* rhombohedral La2PdTe (space group #166): HSE03 C13 43.34 GPa, C33 95.14 GPa, C44 16.62 GPa, VRH Poisson's ratio 0.345, speed of sound (longitudinal, polycrystalline) 3.459 km/s, transverse acoustic velocity v_T in polycrystalline form 1.681 km/s
* rhombohedral LiYSSe (space group #160): DFT (PBEsol) C13 24.45 GPa, C33 71.95 GPa, C44 22.46 GPa, VRH Poisson's ratio 0.248, speed of sound (longitudinal, polycrystalline) 4.626 km/s, transverse acoustic velocity v_T in polycrystalline form 2.678 km/s
* rhombohedral La2Ru3Fe (space group #166): DFT (PBEsol) C13 117.7 GPa, C33 189.1 GPa, C44 12.78 GPa, maximum local spin moment 2.379 μB, VRH Poisson's ratio 0.451, speed of sound (longitudinal, polycrystalline) 4.080 km/s
* CaHfCu2 (space group P4/mmm): DFT (PBEsol) C13 45.75 GPa, C33 141.1 GPa, C44 32.89 GPa, orientationally averaged unscreened plasma frequency 4.028 eV, unscreened plasma energy in the basal plane 4.641 eV, intraband plasma frequency ω_p (E ∥ c) 2.366 eV
* hexagonal MnPd5 (space group #189): DFT (PBEsol) (remark: not the ground state) C13 132.7 GPa, C33 293.1 GPa, C44 49.37 GPa, maximum local spin moment 3.956 μB, VRH Poisson's ratio 0.370, speed of sound (longitudinal, polycrystalline) 4.759 km/s
* rhombohedral NaLuP2O6 (space group #146): DFT (PBEsol) C13 16.84 GPa, C33 26.01 GPa, C44 11.56 GPa, VRH Poisson's ratio 0.280, speed of sound (longitudinal, polycrystalline) 3.392 km/s, transverse acoustic velocity v_T in polycrystalline form 1.876 km/s
* ZrAl2Si (space group I4/mmm): DFT (PBEsol) C13 46.81 GPa, C33 216.8 GPa, C44 71.91 GPa, VRH Poisson's ratio 0.222, speed of sound (longitudinal, polycrystalline) 7.191 km/s, transverse acoustic velocity v_T in polycrystalline form 4.300 km/s
* trigonal Sr2CaO3 (space group #164): SOGGA C13 60.37 GPa, C33 182.7 GPa, C44 69.30 GPa, VRH Poisson's ratio 0.236, speed of sound (longitudinal, polycrystalline) 6.317 km/s, transverse acoustic velocity v_T in polycrystalline form 3.711 km/s
* CsKNa2Se2 (space group P4mm): DFT (PBEsol) C13 16.77 GPa, C33 30.51 GPa, C44 7.54 GPa, VRH Poisson's ratio 0.302, speed of sound (longitudinal, polycrystalline) 3.162 km/s, transverse acoustic velocity v_T in polycrystalline form 1.684 km/s
* tetragonal CsMg4As3 (space group #123): r2SCAN meta-GGA C13 11.01 GPa, C33 43.30 GPa, C44 11.40 GPa, VRH Poisson's ratio 0.224, speed of sound (longitudinal, polycrystalline) 4.040 km/s, transverse acoustic velocity v_T in polycrystalline form 2.409 km/s
* tetragonal TiNiPd2 (space group #123): HSE06 hybrid DFT C13 151.8 GPa, C33 295.6 GPa, C44 114.8 GPa, VRH Poisson's ratio 0.291, speed of sound (longitudinal, polycrystalline) 5.837 km/s, transverse acoustic velocity v_T in polycrystalline form 3.171 km/s
* rhombohedral KLaSeTe (space group #160): DFT (PBEsol) C13 19.04 GPa, C33 42.40 GPa, C44 18.63 GPa, VRH Poisson's ratio 0.255, speed of sound (longitudinal, polycrystalline) 3.411 km/s, transverse acoustic velocity v_T in polycrystalline form 1.956 km/s
* tetragonal RuZnGa2 (space group #123): r2SCAN meta-GGA (remark: doubtful: it relaxed to a cell whose proportions differ from the given one's by over 8%) C13 137.1 GPa, C33 194.4 GPa, C44 68.82 GPa, orientationally averaged unscreened plasma frequency 6.199 eV, unscreened plasma energy in the basal plane 5.999 eV, intraband plasma frequency ω_p (E ∥ c) 6.580 eV
* rhombohedral Y2InAlS6 (space group #146): DFT (PBEsol) C13 51.66 GPa, C33 88.59 GPa, C44 19.58 GPa, VRH Poisson's ratio 0.366, speed of sound (longitudinal, polycrystalline) 5.168 km/s, transverse acoustic velocity v_T in polycrystalline form 2.373 km/s
* trigonal NaLiMgTe2 (space group #156): DFT (PBEsol) C13 13.62 GPa, C33 35.13 GPa, C44 12.28 GPa, VRH Poisson's ratio 0.272, speed of sound (longitudinal, polycrystalline) 3.386 km/s, transverse acoustic velocity v_T in polycrystalline form 1.894 km/s
* trigonal Ba3FeBi2O9 (space group #164): HSE06 hybrid DFT C13 82.80 GPa, C33 238.8 GPa, C44 74.24 GPa, maximum local spin moment 4.115 μB, VRH Poisson's ratio 0.265, speed of sound (longitudinal, polycrystalline) 5.526 km/s